Calculated properties

1. V$_{2}$Pd (Fd$\bar{3}$m): r²SCAN (remark: doubtful) electron-phonon coupling constant λ 1.131, electrons' mean free path at 300 K 1.331 nm
2. ordered Hf$_{0.75}$Ti$_{0.25}$S$_{2}$ (R$\bar{3}$m): PBEsol bulk modulus 47 GPa
3. BaSr$_{2}$As$_{2}$ (P$\bar{3}$m1): revPBE0 calculated band gap 2.8 eV
4. RuPtCuAl (F-43m): HISS elastic constant C44 137.6 GPa, Poisson's ratio (Hill average) 0.287, longitudinal speed of sound in a polycrystal 5.536 km/s, transverse speed of sound in a polycrystal 3.023 km/s, elastic Debye temperature 425.2 K
5. Al$_{3}$P$_{2}$As (I$\bar{4}$m2), under biaxial strain of +0.5% in the (001) plane: PET-OMat-S (machine-learned potential) (remark: without LO-TO splitting) highest zone-center phonon frequency 428 cm-1
6. CaAl$_{2}$Se$_{4}$ (I$\bar{4}$): PBEsol (remark: without LO-TO splitting) highest zone-center phonon frequency 384 cm-1
7. Rb$_{2}$InSbTe$_{4}$ (P2/m), at the lattice parameters of Rb$_{2}$YSbTe$_{4}$: HSE06 calculated smallest direct gap 1.364 eV
8. Fe (Fm$\bar{3}$m), under 2.5 GPa pressure: vdW-DF2 (remark: doubtful) density of states within about 0.2 eV of the Fermi level 1.896 states/eV per atom, mean Fermi velocity 3.397 10⁵ m/s
9. Pb$_{3}$CdS$_{2}$Se$_{2}$ (R3m): PBEsol calculated band gap 0.4 eV
10. ZnScAlSSe$_{3}$ (P1): r2SCANh calculated smallest direct gap 3.400 eV
11. MnCo$_{5}$Pt$_{2}$ (I4/mmm): r²SCAN bulk modulus 195 GPa
12. GaB$_{4}$AsP$_{3}$Sb (P1): r2SCAN+rVV10+SOC volume 15 Å³/atom
13. InAl2N3 (I-4m2), +0.5% biaxial strain in the (001) plane: r²SCAN energy relative to the unstrained cell 0.368 meV/atom, mean in-plane stress, positive in tension 1.127 GPa
14. YHTeSe (Pm): r2SCAN+D3(BJ) formation energy -1.1 eV/atom
15. TaNb$_{2}$N$_{5}$ (Cmc2$_{1}$): PBEsol volume 13 Å³/atom
16. La$_{2}$Rh$_{2}$Ag (P2/m): PET-MAD-S 1.6 (machine-learned potential) (remark: without LO-TO splitting) highest zone-center phonon frequency 163 cm-1
17. Pb$_{2}$ZnSnTe$_{4}$ (R$\bar{3}$m): LDA elastic constant C33 75.76 GPa, elastic constant C44 21.95 GPa, Poisson's ratio (Hill average) 0.368, longitudinal speed of sound in a polycrystal 3.023 km/s, transverse speed of sound in a polycrystal 1.383 km/s, elastic Debye temperature 151.0 K
18. Sn$_{2}$O$_{3}$ (R$\bar{3}$), under biaxial strain of -1.2% in the (0001) plane: LDA (remark: doubtful: it relaxed to a cell whose proportions differ from the given one's by over 8%) energy relative to the unstrained cell 2.565 meV/atom, mean in-plane stress, positive in tension -2.144 GPa
19. CrFe$_{4}$ (I4/mmm): r²SCAN (remark: doubtful) formation energy 0.1 eV/atom
20. CaInAl (P-62m): PET-OMat-S (machine-learned potential) elastic constant C44 32.18 GPa, Poisson's ratio (Hill average) 0.288, longitudinal speed of sound in a polycrystal 4.172 km/s, transverse speed of sound in a polycrystal 2.275 km/s, elastic Debye temperature 257.4 K
21. Ti3Rh3Ni2B (P-62m): vdW-DF2 formation energy -0.6 eV/atom
22. CaSnF$_{6}$ (Fm$\bar{3}$m): LDA lowest optical phonon at the zone centre (negative if imaginary) -26.60 cm⁻¹, mean electronic relative permittivity 1.958, long-wavelength refractive index (mean over directions) 1.399, birefringence (extraordinary less ordinary index) 0.000
23. Mn$_{3}$Pt$_{2}$ (P4/mmm): PBEsol (remark: not the ground state; doubtful) net magnetic moment 1.8 μB/atom
24. ordered Hf$_{0.25}$Zr$_{0.75}$GeSb (I4mm): r2SCAN+SOC formation energy -0.6 eV/atom
25. ordered ZnS$_{0.25}$Se$_{0.75}$ (Cm), under biaxial strain of -1.5% in the (001) plane: PBEsol energy relative to the unstrained cell 3.161 meV/atom, mean in-plane stress, positive in tension -1.586 GPa
26. Sc$_{2}$CrAuC (P4/mmm), under 4 GPa pressure: HSE12s calculated band gap 0.0 eV
27. CH$_{4}$ (I$\bar{4}$3m): SCC-DFTB+LJ (tight binding) calculated band gap 18.0 eV
28. ordered MgSiP$_{0.5}$Sb$_{0.5}$As (C2), under biaxial strain of -3% in the (001) plane: LDA volume 23 Å³/atom
29. CdZn$_{2}$Se$_{3}$ (P3m1), under 3 GPa pressure: HSE06 calculated smallest direct gap 1.925 eV
30. Li$_{2}$PbSe$_{3}$ (Imm2): SevenNet-0 (machine-learned potential) (remark: doubtful: it relaxed to a cell whose proportions differ from the given one's by over 8%) lowest optical phonon at the zone centre (negative if imaginary) 50.87 cm⁻¹
31. HfZrN$_{2}$Se (C2/m): r²SCAN hole mass (harmonic mean over directions) 0.426 m_e, highest zone-centre vibration of the computed cell 681.3 cm⁻¹, energy of mixing from Hf2N2Se and Zr2N2Se in the P-3m1 structure 0.277 meV/atom
32. Ba2Y2Li3Ag (I4mm): HSE06 longitudinal speed of sound in a polycrystal 3.019 km/s, transverse speed of sound in a polycrystal 1.686 km/s, elastic Debye temperature 176.5 K